Computed values

Compound & Space group & Theory & Bulk modulus [GPa] \\
\hline
Ba$_2$SnPbO$_6$ & P4/mmm & MACE-MPA-0 (machine-learned potential) & 113 \\
PbGe$_7$ & Pmm2 & GFN1-xTB (tight binding) & 64 \\
TaNb3 & Pm-3n & MACE-MPA-0 (machine-learned potential) & 183 \\
In$_2$GaN$_2$As & P3m1 & PET-OMat-S (machine-learned potential) & 87 \\